Calculated properties

Crystal	Symmetry	System	Method	Remark	Result	expt.
In4GaP5	Imm2, #44	-	DFT (PBEsol)	-	ΔHf -0.23 eV/atom	-
NbMoS4	P-3m1, #164	neutral vacancy on the Mo sublattice, pure-element reservoirs, 36-atom supercell	PET-OMat-S (machine-learned potential)	doubtful: it includes the strain energy of another functional's geometry	formation energy E_f 6.03 eV	-
InSbSTe2	R3m, #160	-	r2SCAN+D3(BJ)	-	unit-cell parameter a 4.112 Å; cell length c 29.27 Å; calculated density 6.090 g/cm^3; mean distance to the closest neighbouring atom 2.844 Å; average layer spacing d_avg 9.755 Å	-
Sn2S3Te	R-3m, #166	-	DFT-LDA	-	ω_max(Γ) of the simulation cell 294.7 cm-1	-
chalcopyrite copper gallium diselenide	-	-	DFT (PBE)	-	unit-cell parameter a 5.692 Å; cell length c 11.27 Å	a = 5.618, c = 11.01 Å (chalcopyrite, 298 K)
AuAl	-	(001)-oriented film, thickness t ≈ 12 Å	DFT (PBEsol)	-	density of electronic states g(E) within roughly 0.2 eV on either side of the Fermi level 0.331 states/eV per atom	-
Ruddlesden–Popper Sr3Ti2O7	I4/mmm	La substituting for Sr (12-fold site), 1 in 6	MACE-MPA-0+D3(BJ) (machine-learned potential)	-	substitution energy E_sub -1.21 eV	-
Na2In3Pb3	Pmmm	-	DFT (r2SCAN)	-	density of electronic states g(E) within roughly 0.4 eV on either side of the Fermi level 0.469 states/eV per atom	-
IrNi2Cu	Pmmm, #47	-	DFT (PBEsol)	-	frequency of the lowest Γ-point optical mode (negative values denote imaginary frequencies) 117.6 cm-1	-
TiAu2	-	(001)-oriented film, ≈13 Å thick, Au → Ag substitution at the outermost Au sites	DFT (PBEsol)	-	density of electronic states g(E) within roughly 0.2 eV on either side of the Fermi level 1.056 states/eV per atom; maximum local spin moment 0.552 μ_B	-
Fe2CoNi	Cmcm	(001) surface, 4.1 Å film	DFT (PBE)	-	surface energy σ 1.98 J/m2	-
sodium ferrite	C2/m, #12	Na-site Pb, 1 of 8 replaced	DFT (PBEsol)	doubtful	net spin magnetisation per cell 0.376 μ_B; maximum local spin moment 3.726 μ_B	-
TaSeTe	R3m	sheet, 3 layers	DFT (PBEsol)	-	density of electronic states g(E) within roughly 0.2 eV on either side of the Fermi level 0.864 states/eV per atom	-
GaAlP2	P1	neutral Ga vacancy (site 2 of 2), 32-atom cell, from the pure elements	DFT (PBEsol)	-	formation energy E_f 4.65 eV	-
Ga2TeS2	P1	-	DFT-LDA	doubtful: it includes the strain energy of another functional's geometry	ΔH_mix relative to Ga2S3 (Cc) and Ga2Te3 (Cc) 30.94 meV/atom	-
GeSi2N4	P2_1/m, #11	(010) face, 4.4 Å thick layer	PBE+D3	-	computed Eg 0.67 eV	-
VW2Ge2Si4	Fmmm, #69	-	PET-MAD-S 1.6 (machine-learned potential)	-	Hill-averaged shear modulus GH 155.7 GPa; E_VRH 364.2 GPa; Poisson's ratio from the Hill-averaged bulk and shear moduli 0.169; longitudinal wave velocity of the polycrystalline aggregate 6.542 km s⁻¹; polycrystalline shear wave velocity 4.128 km s⁻¹; elastic-constant Debye temperature TD 565.9 K	-
Ag4GeCS6	Cm	-	DFT (r2SCAN)	-	ω_max(Γ) of the simulation cell 936.3 cm-1	-
WMo3Se2Te6	Pm, #6	neutral W-on-Mo antisite (site 2 of 3), calculated in a cell of 24 atoms	DFT-LDA	-	computed largest spacing between adjacent energy levels near the Fermi level 0.745 eV; computed highest occupied to lowest unoccupied eigenvalue gap 0.745 eV	-
In2AlBSb2As2	Cmm2, #35	-	DFT (PBE)	-	mean atomic volume 26.5 A^3/atom	-
Sn2PtS2Se4	Cm, #8	2D sheet, thickness of 2 layers	GLLB-SC	-	computed Eg 1.34 eV	-
In4AlP2As3	C2, #5	(100) face, 9.4 Å thick layer	PET-OMAD-S (machine-learned potential)	-	surface energy σ 0.83 J/m2	-
cubic perovskite KMnF3	Pm-3m	-	DFT (PBEsol)	-	unit-cell parameter a 4.182 Å	a = 4.19 Å (perovskite, cubic or pseudocubic perovskite cell)
In3GaSe4	Cm, #8	2D sheet, thickness of 2 layers	DFT-LDA	-	computed Eg 0.91 eV	-